DFT results

crystal & space group & case & method & result \\
\hline
Sc6Ga2N & Fm-3m & - & MACE-MPA-0 (machine-learned potential) & ΔEf -0.78 eV per atom \\
TcF6 & R-3 & at 1 GPa & v2-sregTM & near-Fermi-level density of states (DOS, window half-width ≈ 0.2 eV) 1.626 states/eV per atom \\